Relaxed structures from a DFT study of AlH3(N(CH3)3) adsorbed on Al-terminated Al3Ti(110) precovered with 7.1 Br per nm²

They can include metastable forms and reference structures, such as a clean host or a free molecule. Learned potentials proposed many of the starting structures, and made any amorphous part.

A slab (Al66Br10Ti18), relaxed in rev-vdW-DF2 with the first 48 atoms held:
94
Lattice="10.842 0 0 -2.7105 12.9145 0 0 0 25" pbc="T T F"
Al 1.355 2.152 6
Al 4.066 2.152 6
Al 6.776 2.152 6
Al 9.487 2.152 6
Al -1.355 6.457 6
Al 1.355 6.457 6
Al 4.066 6.457 6
Al 6.776 6.457 6
Al -1.355 10.762 6
Al 1.355 10.762 6
Al 4.066 10.762 6
Al 6.776 10.762 6
Al 0 0 7.355
Ti 2.711 0 7.355
Al 5.421 0 7.355
Ti 8.132 0 7.355
Ti 0 4.305 7.355
Al 2.71 4.305 7.355
Ti 5.421 4.305 7.355
Al 8.132 4.305 7.355
Al 0 8.61 7.355
Ti 2.711 8.61 7.355
Al 5.421 8.61 7.355
Ti 8.131 8.61 7.355
Al 1.355 2.152 8.71
Al 4.066 2.152 8.71
Al 6.776 2.152 8.71
Al 9.487 2.152 8.71
Al -1.355 6.457 8.71
Al 1.355 6.457 8.71
Al 4.066 6.457 8.71
Al 6.776 6.457 8.71
Al -1.355 10.762 8.71
Al 1.355 10.762 8.71
Al 4.066 10.762 8.71
Al 6.776 10.762 8.71
Ti 0 0 10.066
Al 2.711 0 10.066
Ti 5.421 0 10.066
Al 8.132 0 10.066
Al 0 4.305 10.066
Ti 2.71 4.305 10.066
Al 5.421 4.305 10.066
Ti 8.132 4.305 10.066
Ti 0 8.61 10.066
Al 2.711 8.61 10.066
Ti 5.421 8.61 10.066
Al 8.131 8.61 10.066
Al 1.342 2.126 11.416
Al 4.076 2.13 11.424
Al 6.787 2.132 11.38
Al 9.472 2.131 11.382
Al 1.357 6.455 11.381
Al 4.075 6.456 11.378
Al 4.049 10.748 11.371
Al -1.345 10.791 11.357
Al 1.361 10.762 11.391
Al 6.776 10.792 11.421
Al -1.336 6.474 11.502
Al 6.77 6.477 11.507
Ti -0.007 4.294 12.715
Ti 5.431 4.295 12.711
Ti 8.142 8.653 12.715
Ti 2.695 0.02 12.794
Ti 8.122 0.002 12.818
Al 8.134 4.289 12.794
Ti 2.731 8.55 12.836
Al 10.838 0.005 12.941
Al 0.039 8.637 12.869
Al 5.426 8.62 12.869
Al 5.394 0.018 12.951
Al 2.716 4.228 12.976
Al 6.646 2.248 13.987
Al 9.605 2.243 14.006
Al -1.427 10.691 13.976
Al 1.367 10.784 14.024
Al 4.132 10.82 13.985
Al 1.334 6.381 14.067
Al 4.11 6.372 14.063
Al 4.049 2.15 14.236
Al 1.372 2.157 14.208
Al 6.777 10.704 14.219
Al 6.463 5.237 14.963
Al -1.032 5.254 14.96
Br 8.145 7.343 14.997
Br 8.101 1.075 15.63
Br 2.882 9.563 15.749
Br -0.142 11.707 15.852
Br 0.748 2.119 16.509
Br 0.592 6.442 16.499
Br 4.849 6.404 16.5
Br 4.558 2.071 16.556
Br 6.742 10.654 16.579
Br 8.141 4.49 16.738

A slab (Al66Br10Ti18), relaxed in rev-vdW-DF2 with the first 48 atoms held:
94
Lattice="10.842 0 0 -2.7105 12.9145 0 0 0 25" pbc="T T F"
Al 1.355 2.152 6
Al 4.066 2.152 6
Al 6.776 2.152 6
Al 9.487 2.152 6
Al -1.355 6.457 6
Al 1.355 6.457 6
Al 4.066 6.457 6
Al 6.776 6.457 6
Al -1.355 10.762 6
Al 1.355 10.762 6
Al 4.066 10.762 6
Al 6.776 10.762 6
Al 0 0 7.355
Ti 2.711 0 7.355
Al 5.421 0 7.355
Ti 8.132 0 7.355
Ti 0 4.305 7.355
Al 2.71 4.305 7.355
Ti 5.421 4.305 7.355
Al 8.132 4.305 7.355
Al 0 8.61 7.355
Ti 2.711 8.61 7.355
Al 5.421 8.61 7.355
Ti 8.131 8.61 7.355
Al 1.355 2.152 8.71
Al 4.066 2.152 8.71
Al 6.776 2.152 8.71
Al 9.487 2.152 8.71
Al -1.355 6.457 8.71
Al 1.355 6.457 8.71
Al 4.066 6.457 8.71
Al 6.776 6.457 8.71
Al -1.355 10.762 8.71
Al 1.355 10.762 8.71
Al 4.066 10.762 8.71
Al 6.776 10.762 8.71
Ti 0 0 10.066
Al 2.711 0 10.066
Ti 5.421 0 10.066
Al 8.132 0 10.066
Al 0 4.305 10.066
Ti 2.71 4.305 10.066
Al 5.421 4.305 10.066
Ti 8.132 4.305 10.066
Ti 0 8.61 10.066
Al 2.711 8.61 10.066
Ti 5.421 8.61 10.066
Al 8.131 8.61 10.066
Al 6.757 2.128 11.418
Al 9.514 2.127 11.409
Al 1.37 2.151 11.395
Al 4.059 2.154 11.384
Al 1.35 6.458 11.375
Al 4.067 6.458 11.376
Al 1.381 10.747 11.382
Al 4.056 10.742 11.409
Al -1.353 10.799 11.413
Al 6.761 10.778 11.354
Al -1.342 6.479 11.518
Al 6.758 6.477 11.511
Ti 2.726 0.022 12.748
Ti 8.148 0.03 12.748
Ti -0.008 4.285 12.717
Ti 5.43 4.293 12.717
Ti 8.13 8.671 12.722
Al 2.71 4.276 12.874
Al 8.128 4.294 12.853
Ti 2.702 8.569 12.856
Al 0.004 8.655 12.869
Al 5.395 8.656 12.861
Al 0.029 0.025 12.957
Al 5.436 0.033 12.975
Al 6.85 10.745 14.013
Al 1.29 10.884 14.006
Al 4.116 2.228 14.103
Al 1.305 6.384 14.055
Al 4.1 6.392 14.06
Al 4.132 10.842 14.103
Al 1.312 2.228 14.157
Al 6.769 2.175 14.194
Al 9.491 2.198 14.158
Al -1.344 10.757 14.211
Al -1.025 5.217 14.97
Al 6.459 5.278 14.95
Br 8.117 7.401 14.991
Br 2.488 9.516 15.675
Br 2.781 2.412 16.187
Br 5.696 10.946 16.164
Br 6.284 1.383 16.394
Br 10.154 1.515 16.351
Br 0.596 6.38 16.508
Br 4.806 6.421 16.503
Br -1.161 10.788 16.556
Br 8.115 4.555 16.735

A slab (Al66Br10Ti18), relaxed in rev-vdW-DF2 with the first 48 atoms held:
94
Lattice="10.842 0 0 -2.7105 12.9145 0 0 0 25" pbc="T T F"
Al 1.355 2.152 6
Al 4.066 2.152 6
Al 6.776 2.152 6
Al 9.487 2.152 6
Al -1.355 6.457 6
Al 1.355 6.457 6
Al 4.066 6.457 6
Al 6.776 6.457 6
Al -1.355 10.762 6
Al 1.355 10.762 6
Al 4.066 10.762 6
Al 6.776 10.762 6
Al 0 0 7.355
Ti 2.711 0 7.355
Al 5.421 0 7.355
Ti 8.132 0 7.355
Ti 0 4.305 7.355
Al 2.71 4.305 7.355
Ti 5.421 4.305 7.355
Al 8.132 4.305 7.355
Al 0 8.61 7.355
Ti 2.711 8.61 7.355
Al 5.421 8.61 7.355
Ti 8.131 8.61 7.355
Al 1.355 2.152 8.71
Al 4.066 2.152 8.71
Al 6.776 2.152 8.71
Al 9.487 2.152 8.71
Al -1.355 6.457 8.71
Al 1.355 6.457 8.71
Al 4.066 6.457 8.71
Al 6.776 6.457 8.71
Al -1.355 10.762 8.71
Al 1.355 10.762 8.71
Al 4.066 10.762 8.71
Al 6.776 10.762 8.71
Ti 0 0 10.066
Al 2.711 0 10.066
Ti 5.421 0 10.066
Al 8.132 0 10.066
Al 0 4.305 10.066
Ti 2.71 4.305 10.066
Al 5.421 4.305 10.066
Ti 8.132 4.305 10.066
Ti 0 8.61 10.066
Al 2.711 8.61 10.066
Ti 5.421 8.61 10.066
Al 8.131 8.61 10.066
Al 1.379 2.134 11.394
Al 4.048 2.136 11.386
Al 6.751 2.131 11.419
Al 9.517 2.129 11.409
Al 1.35 6.459 11.374
Al 4.065 6.461 11.376
Al 1.372 10.745 11.375
Al -1.349 10.795 11.415
Al 4.05 10.752 11.409
Al 6.764 10.785 11.354
Al -1.345 6.477 11.52
Al 6.759 6.48 11.513
Ti 8.147 0.029 12.727
Ti -0.011 4.293 12.723
Ti 5.429 4.306 12.723
Ti 8.127 8.675 12.711
Ti 2.726 0.019 12.814
Ti 2.696 8.579 12.848
Al 0.009 0.016 12.936
Al 5.449 0.027 12.941
Al 2.71 4.286 12.908
Al 8.126 4.252 12.872
Al -0.002 8.645 12.861
Al 5.391 8.659 12.861
Al 4.192 2.282 14.015
Al 6.847 10.738 14.012
Al 1.293 10.864 13.989
Al 1.245 2.274 14.053
Al 1.3 6.403 14.055
Al 4.092 6.417 14.06
Al 4.13 10.847 14.101
Al 6.792 2.107 14.219
Al 9.473 2.126 14.183
Al -1.348 10.729 14.215
Al -1.042 5.246 14.976
Al 6.459 5.305 14.958
Br 8.112 7.401 14.975
Br 2.759 1.216 15.715
Br 2.49 9.533 15.685
Br 5.69 11.025 16.155
Br 10.147 1.654 16.428
Br 6.266 1.489 16.462
Br 0.592 6.405 16.505
Br 4.796 6.461 16.5
Br -1.21 10.627 16.566
Br 8.103 4.608 16.755

A slab (Al67Br10C3H12NTi18), relaxed in rev-vdW-DF2 with the first 48 atoms held:
111
Lattice="10.842 0 0 -2.7105 12.9145 0 0 0 30" pbc="T T F"
Al 1.355 2.152 6
Al 4.066 2.152 6
Al 6.776 2.152 6
Al 9.487 2.152 6
Al -1.355 6.457 6
Al 1.355 6.457 6
Al 4.066 6.457 6
Al 6.776 6.457 6
Al -1.355 10.762 6
Al 1.355 10.762 6
Al 4.066 10.762 6
Al 6.776 10.762 6
Al 0 0 7.355
Ti 2.711 0 7.355
Al 5.421 0 7.355
Ti 8.132 0 7.355
Ti 0 4.305 7.355
Al 2.71 4.305 7.355
Ti 5.421 4.305 7.355
Al 8.132 4.305 7.355
Al 0 8.61 7.355
Ti 2.711 8.61 7.355
Al 5.421 8.61 7.355
Ti 8.131 8.61 7.355
Al 1.355 2.152 8.71
Al 4.066 2.152 8.71
Al 6.776 2.152 8.71
Al 9.487 2.152 8.71
Al -1.355 6.457 8.71
Al 1.355 6.457 8.71
Al 4.066 6.457 8.71
Al 6.776 6.457 8.71
Al -1.355 10.762 8.71
Al 1.355 10.762 8.71
Al 4.066 10.762 8.71
Al 6.776 10.762 8.71
Ti 0 0 10.066
Al 2.711 0 10.066
Ti 5.421 0 10.066
Al 8.132 0 10.066
Al 0 4.305 10.066
Ti 2.71 4.305 10.066
Al 5.421 4.305 10.066
Ti 8.132 4.305 10.066
Ti 0 8.61 10.066
Al 2.711 8.61 10.066
Ti 5.421 8.61 10.066
Al 8.131 8.61 10.066
Al 1.364 2.141 11.385
Al 4.059 2.134 11.408
Al 6.758 2.139 11.396
Al 9.51 2.127 11.396
Al 1.341 6.457 11.373
Al 4.061 6.454 11.376
Al -1.351 10.787 11.411
Al 1.358 10.764 11.434
Al 4.054 10.76 11.375
Al 6.775 10.79 11.357
Al -1.351 6.466 11.511
Al 6.745 6.471 11.518
Ti -0.023 4.258 12.709
Ti 5.424 4.274 12.724
Ti 8.096 8.637 12.705
Al 5.44 0.014 12.846
Ti 8.158 0.037 12.752
Al 2.7 4.288 12.832
Al 8.118 4.255 12.836
Ti 2.72 0.02 12.868
Ti 2.688 8.536 12.907
Al -0.023 8.609 12.864
Al 5.364 8.648 12.933
Al -2.669 12.886 12.983
Al 6.788 10.74 14.019
Al 4.079 10.886 14.034
Al 6.742 2.122 14.134
Al 9.523 2.124 14.119
Al 1.341 2.252 14.094
Al 4.071 2.269 14.126
Al 1.268 6.319 14.057
Al 4.092 6.357 14.061
Al 1.337 10.794 14.1
Al -1.409 10.578 14.199
H 5.451 12.893 14.541
Al 6.464 5.263 14.93
Al -1.042 5.123 14.963
Br 8.074 7.3 14.97
Br 2.28 9.166 15.747
H 6.666 11.134 15.692
H 4.217 11.244 15.717
Br 0.759 12.647 15.66
Br 2.626 2.913 16.205
Al 5.501 12.308 16.169
Br 10.042 1.101 16.535
Br 0.538 6.237 16.535
Br 4.802 6.352 16.544
Br 6.557 1.244 16.625
Br -1.416 10.208 16.577
Br 8.115 4.461 16.745
H 4.937 9.516 17.09
H 6.691 9.757 17.396
C 5.68 9.907 17.796
H 3.319 11.167 17.959
N 5.436 11.364 18.029
H 7.467 11.725 18.527
C 4.094 11.507 18.66
H 5.581 9.369 18.753
H 3.914 12.556 18.919
C 6.474 11.869 18.97
H 9.02 0.022 19.162
H 4.056 10.891 19.573
H 6.411 11.309 19.917

A slab (Al67Br10C3H12NTi18), relaxed in rev-vdW-DF2 with the first 48 atoms held:
111
Lattice="10.842 0 0 -2.7105 12.9145 0 0 0 30" pbc="T T F"
Al 1.355 2.152 6
Al 4.066 2.152 6
Al 6.776 2.152 6
Al 9.487 2.152 6
Al -1.355 6.457 6
Al 1.355 6.457 6
Al 4.066 6.457 6
Al 6.776 6.457 6
Al -1.355 10.762 6
Al 1.355 10.762 6
Al 4.066 10.762 6
Al 6.776 10.762 6
Al 0 0 7.355
Ti 2.711 0 7.355
Al 5.421 0 7.355
Ti 8.132 0 7.355
Ti 0 4.305 7.355
Al 2.71 4.305 7.355
Ti 5.421 4.305 7.355
Al 8.132 4.305 7.355
Al 0 8.61 7.355
Ti 2.711 8.61 7.355
Al 5.421 8.61 7.355
Ti 8.131 8.61 7.355
Al 1.355 2.152 8.71
Al 4.066 2.152 8.71
Al 6.776 2.152 8.71
Al 9.487 2.152 8.71
Al -1.355 6.457 8.71
Al 1.355 6.457 8.71
Al 4.066 6.457 8.71
Al 6.776 6.457 8.71
Al -1.355 10.762 8.71
Al 1.355 10.762 8.71
Al 4.066 10.762 8.71
Al 6.776 10.762 8.71
Ti 0 0 10.066
Al 2.711 0 10.066
Ti 5.421 0 10.066
Al 8.132 0 10.066
Al 0 4.305 10.066
Ti 2.71 4.305 10.066
Al 5.421 4.305 10.066
Ti 8.132 4.305 10.066
Ti 0 8.61 10.066
Al 2.711 8.61 10.066
Ti 5.421 8.61 10.066
Al 8.131 8.61 10.066
Al 6.817 6.466 11.334
Al 6.804 2.126 11.435
Al 1.348 2.176 11.383
Al 4.064 2.17 11.4
Al -1.356 6.469 11.383
Al 1.374 6.456 11.413
Al 4.092 6.453 11.372
Al 4.034 10.713 11.42
Al 6.742 10.738 11.364
Al -1.359 10.773 11.379
Al 9.49 2.15 11.519
Al 1.339 10.756 11.542
Ti 2.69 0.051 12.743
Ti 0.002 4.324 12.725
Ti 5.396 12.866 12.748
Ti 5.458 4.305 12.848
Ti 2.741 8.566 12.77
Ti 8.159 8.635 12.794
Al 8.14 4.262 12.863
Al 0.012 8.528 12.861
Al 5.432 8.637 12.882
Al -2.698 12.908 12.869
Al 5.41 0.022 12.96
Al 2.709 4.327 12.951
Al 6.729 6.441 13.9
Al -1.257 6.349 14.004
Al 6.868 10.763 14.045
Al 3.948 2.149 14.11
Al 1.278 2.179 14.069
Al 4.067 6.478 14.064
Al -1.284 10.785 14.05
Al 4.18 10.848 14.13
Al 6.674 2.217 14.161
Al 1.379 6.438 14.195
H 5.713 4.346 14.688
Al 9.954 3.553 15.074
Al 0.807 12.184 15.093
Br 8.641 1.093 15.198
Br 2.317 9.7 15.193
Br 8.09 7.64 15.612
H 6.384 2.477 15.927
H 3.959 2.79 15.852
Al 5.305 3.715 16.264
Br 5.752 10.449 16.257
Br 0.863 6.674 16.526
Br -1.028 10.822 16.508
Br 0.865 2.331 16.579
Br 4.435 6.038 16.608
Br 8.595 4.363 16.869
Br 2.029 12.685 17.023
H 6.192 1.496 18.079
H 3.739 2.099 18.232
N 5.382 3.451 18.361
H 3.286 3.819 18.448
H 7.365 2.732 18.605
C 6.341 2.365 18.726
C 3.997 3.035 18.741
H 6.703 5.057 18.835
H 4.968 5.407 19.108
C 5.748 4.643 19.18
H 6.169 2.076 19.776
H 3.949 2.885 19.831
H 5.846 4.328 20.232

A slab (Al67Br10C3H12NTi18), relaxed in rev-vdW-DF2 with the first 48 atoms held:
111
Lattice="10.842 0 0 -2.7105 12.9145 0 0 0 30" pbc="T T F"
Al 1.355 2.152 6
Al 4.066 2.152 6
Al 6.776 2.152 6
Al 9.487 2.152 6
Al -1.355 6.457 6
Al 1.355 6.457 6
Al 4.066 6.457 6
Al 6.776 6.457 6
Al -1.355 10.762 6
Al 1.355 10.762 6
Al 4.066 10.762 6
Al 6.776 10.762 6
Al 0 0 7.355
Ti 2.711 0 7.355
Al 5.421 0 7.355
Ti 8.132 0 7.355
Ti 0 4.305 7.355
Al 2.71 4.305 7.355
Ti 5.421 4.305 7.355
Al 8.132 4.305 7.355
Al 0 8.61 7.355
Ti 2.711 8.61 7.355
Al 5.421 8.61 7.355
Ti 8.131 8.61 7.355
Al 1.355 2.152 8.71
Al 4.066 2.152 8.71
Al 6.776 2.152 8.71
Al 9.487 2.152 8.71
Al -1.355 6.457 8.71
Al 1.355 6.457 8.71
Al 4.066 6.457 8.71
Al 6.776 6.457 8.71
Al -1.355 10.762 8.71
Al 1.355 10.762 8.71
Al 4.066 10.762 8.71
Al 6.776 10.762 8.71
Ti 0 0 10.066
Al 2.711 0 10.066
Ti 5.421 0 10.066
Al 8.132 0 10.066
Al 0 4.305 10.066
Ti 2.71 4.305 10.066
Al 5.421 4.305 10.066
Ti 8.132 4.305 10.066
Ti 0 8.61 10.066
Al 2.711 8.61 10.066
Ti 5.421 8.61 10.066
Al 8.131 8.61 10.066
Al 1.32 2.18 11.408
Al 4.037 2.168 11.37
Al 6.777 2.15 11.388
Al -1.343 6.47 11.354
Al 1.369 6.469 11.415
Al 4.072 6.461 11.426
Al 6.776 6.459 11.363
Al 4.06 10.744 11.408
Al -1.347 10.754 11.397
Al 1.361 10.763 11.379
Al 6.76 10.755 11.4
Al 9.466 2.146 11.535
Ti -0.014 4.315 12.74
Ti 8.161 8.639 12.733
Ti -0.028 12.88 12.72
Ti 5.422 12.872 12.743
Al 5.442 8.632 12.829
Al 2.693 12.894 12.84
Al 2.68 4.271 12.875
Ti 5.419 4.27 12.875
Al 8.086 4.378 12.911
Ti 2.716 8.632 12.857
Al 0.037 8.597 12.977
Al 8.126 12.873 12.964
Al 4.143 2.063 14.042
Al -1.335 6.468 14.004
Al 6.79 6.577 14.015
Al 1.425 2.05 14.085
Al 6.858 2.073 14.071
Al 4.047 6.492 14.088
Al -1.339 10.722 14.147
Al 6.752 10.712 14.146
Al 1.317 10.836 14.089
Al 4.057 10.876 14.137
Al 1.307 6.324 14.192
H 8.181 8.525 14.52
Al 9.008 0.72 15.123
Br -0.468 3.169 15.172
Br 3.462 8.391 15.632
Br 4.89 4.853 15.745
H 9.374 6.798 15.686
H 6.934 6.87 15.698
Br 2.889 1.887 16.183
Al 8.2 7.964 16.172
Br 2.546 11.539 16.192
Br 7.147 2.068 16.539
Br -0.85 9.71 16.545
Br 1.303 5.963 16.568
Br 6.529 9.758 16.6
Br 10.284 0.171 17
H 7.689 5.151 17.075
H 9.432 5.432 17.416
C 8.41 5.558 17.796
H 6.02 6.768 17.922
N 8.131 7.01 18.023
H -0.696 7.425 18.548
C 6.776 7.122 18.635
H 8.305 5.018 18.75
H 6.572 8.166 18.896
C 9.143 7.54 18.978
H 8.946 8.602 19.171
H 6.739 6.501 19.544
H 9.082 6.976 19.923

A slab (Al67Br10C3H12NTi18), relaxed in rev-vdW-DF2 with the first 48 atoms held:
111
Lattice="10.842 0 0 -2.7105 12.9145 0 0 0 30" pbc="T T F"
Al 1.355 2.152 6
Al 4.066 2.152 6
Al 6.776 2.152 6
Al 9.487 2.152 6
Al -1.355 6.457 6
Al 1.355 6.457 6
Al 4.066 6.457 6
Al 6.776 6.457 6
Al -1.355 10.762 6
Al 1.355 10.762 6
Al 4.066 10.762 6
Al 6.776 10.762 6
Al 0 0 7.355
Ti 2.711 0 7.355
Al 5.421 0 7.355
Ti 8.132 0 7.355
Ti 0 4.305 7.355
Al 2.71 4.305 7.355
Ti 5.421 4.305 7.355
Al 8.132 4.305 7.355
Al 0 8.61 7.355
Ti 2.711 8.61 7.355
Al 5.421 8.61 7.355
Ti 8.131 8.61 7.355
Al 1.355 2.152 8.71
Al 4.066 2.152 8.71
Al 6.776 2.152 8.71
Al 9.487 2.152 8.71
Al -1.355 6.457 8.71
Al 1.355 6.457 8.71
Al 4.066 6.457 8.71
Al 6.776 6.457 8.71
Al -1.355 10.762 8.71
Al 1.355 10.762 8.71
Al 4.066 10.762 8.71
Al 6.776 10.762 8.71
Ti 0 0 10.066
Al 2.711 0 10.066
Ti 5.421 0 10.066
Al 8.132 0 10.066
Al 0 4.305 10.066
Ti 2.71 4.305 10.066
Al 5.421 4.305 10.066
Ti 8.132 4.305 10.066
Ti 0 8.61 10.066
Al 2.711 8.61 10.066
Ti 5.421 8.61 10.066
Al 8.131 8.61 10.066
Al 6.792 2.148 11.351
Al 1.348 2.15 11.412
Al 4.059 2.16 11.404
Al 9.479 2.158 11.373
Al 1.364 6.437 11.368
Al 4.094 6.45 11.356
Al 6.822 6.494 11.367
Al 4.044 10.73 11.416
Al -1.38 10.779 11.38
Al 6.749 10.768 11.369
Al 1.317 10.774 11.514
Al -1.343 6.439 11.557
Ti 2.678 0.013 12.747
Ti 2.699 8.615 12.745
Ti 0.019 4.271 12.782
Al -0.014 8.586 12.8
Ti 8.131 8.632 12.78
Al 5.425 8.666 12.816
Ti 5.407 12.885 12.769
Al -0.004 0.022 12.944
Al 8.135 4.303 12.899
Al 2.7 12.869 12.917
Al 2.701 4.251 13.029
Ti 5.414 4.316 12.992
Al 6.723 2.139 13.949
Al 9.539 2.21 13.992
Al 6.678 6.449 13.957
Al 1.263 6.495 14.018
Al 3.977 6.562 14.005
Al 4.04 2.01 14.089
Al -1.202 10.709 14.051
Al 6.915 10.76 14.076
Al 1.335 2.128 14.168
Al 4.22 10.89 14.191
H 5.597 4.316 14.917
Br 2.417 9.632 15.119
Al -0.576 4.924 15.258
Br 8.315 7.439 15.349
Al 0.126 12.631 15.468
H 4.132 2.435 15.751
Br 8.076 1.304 15.869
Al 4.189 4.189 15.953
H 2.625 4.437 16.102
Br 5.797 10.516 16.277
Br 0.82 6.878 16.408
Br 4.612 6.922 16.35
Br -1.098 10.591 16.538
Br 1.303 1.37 16.633
Br 1.961 12.465 16.942
Br 9.633 4.17 17.365
H 6.901 3.993 17.465
H 5.541 2.023 17.675
N 4.831 4.008 17.918
H 6.268 5.586 17.965
H 3.815 2.149 18.103
C 6.213 4.507 18.146
C 4.812 2.567 18.283
H 2.86 4.317 18.642
H 3.877 5.784 18.618
C 3.87 4.708 18.818
H 6.517 4.292 19.184
H 5.071 2.455 19.349
H 4.163 4.524 19.864

A slab (Al67Br10C3H12NTi18), relaxed in rev-vdW-DF2 with the first 48 atoms held:
111
Lattice="10.842 0 0 -2.7105 12.9145 0 0 0 30" pbc="T T F"
Al 1.355 2.152 6
Al 4.066 2.152 6
Al 6.776 2.152 6
Al 9.487 2.152 6
Al -1.355 6.457 6
Al 1.355 6.457 6
Al 4.066 6.457 6
Al 6.776 6.457 6
Al -1.355 10.762 6
Al 1.355 10.762 6
Al 4.066 10.762 6
Al 6.776 10.762 6
Al 0 0 7.355
Ti 2.711 0 7.355
Al 5.421 0 7.355
Ti 8.132 0 7.355
Ti 0 4.305 7.355
Al 2.71 4.305 7.355
Ti 5.421 4.305 7.355
Al 8.132 4.305 7.355
Al 0 8.61 7.355
Ti 2.711 8.61 7.355
Al 5.421 8.61 7.355
Ti 8.131 8.61 7.355
Al 1.355 2.152 8.71
Al 4.066 2.152 8.71
Al 6.776 2.152 8.71
Al 9.487 2.152 8.71
Al -1.355 6.457 8.71
Al 1.355 6.457 8.71
Al 4.066 6.457 8.71
Al 6.776 6.457 8.71
Al -1.355 10.762 8.71
Al 1.355 10.762 8.71
Al 4.066 10.762 8.71
Al 6.776 10.762 8.71
Ti 0 0 10.066
Al 2.711 0 10.066
Ti 5.421 0 10.066
Al 8.132 0 10.066
Al 0 4.305 10.066
Ti 2.71 4.305 10.066
Al 5.421 4.305 10.066
Ti 8.132 4.305 10.066
Ti 0 8.61 10.066
Al 2.711 8.61 10.066
Ti 5.421 8.61 10.066
Al 8.131 8.61 10.066
Al 1.325 2.187 11.432
Al 4.039 2.162 11.39
Al 6.77 2.152 11.393
Al 4.08 6.435 11.367
Al -1.344 6.464 11.35
Al 1.371 6.47 11.407
Al 6.774 6.462 11.381
Al 4.051 10.739 11.37
Al -1.347 10.759 11.384
Al 1.359 10.779 11.401
Al 6.761 10.758 11.403
Al 9.472 2.147 11.528
Ti -0.001 4.351 12.742
Ti 8.141 8.614 12.706
Ti 2.727 8.587 12.812
Al 2.71 12.877 12.846
Ti 5.412 12.88 12.757
Al 2.68 4.314 12.855
Ti 5.415 4.285 12.851
Al 8.093 4.385 12.906
Al 0.02 8.589 12.904
Al 5.428 8.618 12.886
Ti -0.027 12.912 12.861
Al 8.12 12.886 13.001
Al -1.309 6.479 13.994
Al 4.039 6.521 13.987
Al 6.805 6.566 14.038
Al 1.303 10.724 14.042
Al 4.13 10.83 13.989
Al 1.367 2.124 14.132
Al 4.099 2.145 14.079
Al 6.805 2.079 14.081
Al -1.411 10.621 14.084
Al 6.754 10.692 14.142
Al 1.365 6.421 14.212
H 8.171 8.438 14.488
Al 8.991 0.734 15.13
Br -0.591 3.266 15.169
Br 5 5.045 15.694
H -1.422 6.797 15.675
H 7.026 6.813 15.716
Br 2.916 9.553 15.745
Br 0.858 12.463 15.715
Br 2.707 2.673 16.184
Al 8.217 7.932 16.182
Br -0.956 9.718 16.537
Br 7.096 1.99 16.566
Br 1.455 6.339 16.607
Br 6.41 9.629 16.56
Br 10.325 0.144 16.952
H 7.832 5.11 17.107
H 9.562 5.462 17.436
C 8.539 5.549 17.822
H 6.106 6.666 17.97
N 8.207 6.99 18.044
H -0.634 7.482 18.549
C 6.856 7.059 18.67
H 8.461 5.009 18.78
H 6.613 8.098 18.916
C 9.206 7.56 18.989
H 8.972 8.614 19.182
H 6.851 6.45 19.588
H 9.176 6.996 19.935

A slab (Al67Br10C3H12NTi18), relaxed in rev-vdW-DF2 with the first 48 atoms held:
111
Lattice="10.842 0 0 -2.7105 12.9145 0 0 0 30" pbc="T T F"
Al 1.355 2.152 6
Al 4.066 2.152 6
Al 6.776 2.152 6
Al 9.487 2.152 6
Al -1.355 6.457 6
Al 1.355 6.457 6
Al 4.066 6.457 6
Al 6.776 6.457 6
Al -1.355 10.762 6
Al 1.355 10.762 6
Al 4.066 10.762 6
Al 6.776 10.762 6
Al 0 0 7.355
Ti 2.711 0 7.355
Al 5.421 0 7.355
Ti 8.132 0 7.355
Ti 0 4.305 7.355
Al 2.71 4.305 7.355
Ti 5.421 4.305 7.355
Al 8.132 4.305 7.355
Al 0 8.61 7.355
Ti 2.711 8.61 7.355
Al 5.421 8.61 7.355
Ti 8.131 8.61 7.355
Al 1.355 2.152 8.71
Al 4.066 2.152 8.71
Al 6.776 2.152 8.71
Al 9.487 2.152 8.71
Al -1.355 6.457 8.71
Al 1.355 6.457 8.71
Al 4.066 6.457 8.71
Al 6.776 6.457 8.71
Al -1.355 10.762 8.71
Al 1.355 10.762 8.71
Al 4.066 10.762 8.71
Al 6.776 10.762 8.71
Ti 0 0 10.066
Al 2.711 0 10.066
Ti 5.421 0 10.066
Al 8.132 0 10.066
Al 0 4.305 10.066
Ti 2.71 4.305 10.066
Al 5.421 4.305 10.066
Ti 8.132 4.305 10.066
Ti 0 8.61 10.066
Al 2.711 8.61 10.066
Ti 5.421 8.61 10.066
Al 8.131 8.61 10.066
Al 1.342 2.126 11.416
Al 4.076 2.133 11.421
Al 6.789 2.134 11.377
Al 9.472 2.13 11.387
Al 1.356 6.453 11.378
Al 4.074 6.457 11.377
Al 4.048 10.746 11.389
Al -1.345 10.79 11.353
Al 1.363 10.758 11.392
Al 6.777 10.793 11.421
Al -1.335 6.473 11.503
Al 6.768 6.478 11.507
Ti -0.006 4.29 12.716
Ti 5.433 4.296 12.709
Ti 8.141 8.655 12.713
Ti 2.697 0.026 12.792
Ti 8.123 0.002 12.823
Al 8.133 4.292 12.789
Ti 2.725 8.548 12.84
Al 10.839 0.006 12.943
Al 0.034 8.636 12.863
Al 5.422 8.627 12.87
Al 5.393 0.016 12.969
Al 2.716 4.221 12.971
Al 6.645 2.247 13.976
Al 9.612 2.253 14.01
Al -1.427 10.694 13.973
Al 1.361 10.786 14.022
Al 4.128 10.836 14.017
Al 1.33 6.374 14.058
Al 4.111 6.367 14.056
Al 1.375 2.149 14.218
Al 4.052 2.153 14.237
Al 6.773 10.701 14.22
Al -1.028 5.248 14.958
Al 6.462 5.241 14.962
Br 8.155 7.339 14.992
Br 8.117 1.102 15.614
Br 2.847 9.447 15.659
Br -0.14 11.648 15.886
Br 0.75 2.077 16.523
Br 0.6 6.436 16.501
Br 4.863 6.447 16.488
Br 4.5 2.24 16.578
Br 6.86 10.644 16.585
Br 8.137 4.495 16.746
H 3.774 12.223 17.188
H 1.395 12.61 18.307
Al 4.256 11.536 18.572
H 3.932 9.962 18.703
H 5.696 1.33 19.039
H 1.332 10.992 19.075
C 1.467 12.067 19.258
H 5.556 12.131 19.306
N 2.808 12.298 19.843
H 0.678 12.424 19.942
C 5.743 0.838 20.019
H 6.737 0.998 20.455
H 4.971 1.269 20.679
H 2.742 10.539 21.011
C 2.913 11.613 21.151
H 3.922 11.764 21.557
H 2.169 12.018 21.858
